Computed values

* Ti₄CuNi intermetallic (P4/mmm, tetragonal), pressure: 4 GPa: GGA-PBEsol volume 14.1 Å³/atom
* O6 Te1 W1 (P3̄, trigonal): GW (G0W0@PBE) median energy of the optical transitions 6.184 eV
* TaCo₂ intermetallic (Fd3̄m, cubic): PBEsol+DMFT largest lasting moment of a d shell in the paramagnet 0.243 μB, largest instantaneous moment of a d shell 1.478 μB, mass enhancement of the quasiparticles 1.371
* AgCu₃Zn₄ intermetallic (P4/mmm, tetragonal), uniaxial strain ε = +1.5% along [001]: r2SCAN+D3(BJ) calculated band gap 0.00 eV
* O7 S1 Sn4 (R3, rhombohedral): DFT-LDA (remark: doubtful: the gap is so narrow that the bands may be crossed or inverted) calculated band gap 0.10 eV
* BaCa₃Au₆Cu₂ intermetallic (R3m, rhombohedral): mBEEF (remark: doubtful: it includes the strain energy of another functional's geometry) energy of formation -0.57 eV/atom
* Ni4AuAl3 (P4/mmm): HSE12 calculated band gap 0.00 eV
* Zr₅Au₄Co intermetallic (P4/mmm, tetragonal), constrained to the Zr₅Rh₄Co lattice: r²SCAN calculated band gap 0.00 eV
* P1 Sb3 Ti1 (Pm, monoclinic): r²SCAN lattice constant a 6.156 Å, lattice constant b 3.268 Å, lattice constant c 6.511 Å, density 6.124 g/cm³, mean distance to the nearest neighbour 2.655 Å, β of the conventional cell 113.2 °
* Ba2 Pd2 S3 Se1 (P1̄, triclinic): MACE-MPA-0+D3(BJ) (machine-learned potential) volume 25.3 Å³/atom
* Sr₃WO₆ (tristrontium tungstate) (C2/m, monoclinic): r²SCAN hole mass (harmonic mean over directions) 2.554 m_e
* TaNi intermetallic (Pm3̄m, cubic): HSE volume 14.2 Å³/atom